Simulation summary

formula, symmetry, functional, result
KPd2O3, R-3m, HSE06+D3, calculated direct band gap 2.32 eV; volumetric mass density 5.21 g/cc
AgSn2P2, R-3m, DFT (r2SCAN), magnetic moment 0.00 μ_B/atom
LiTi4CuAs2, I4/mcm, DFT (r2SCAN), volumetric mass density 5.62 g/cc; energy relative to competing phases 113 meV/atom; E_coh 4.37 eV per atom; DOS(E_F) 0.63 per eV per atom
Cs3CoI5, P-43m, DFT-PBE, calculated direct band gap 1.10 eV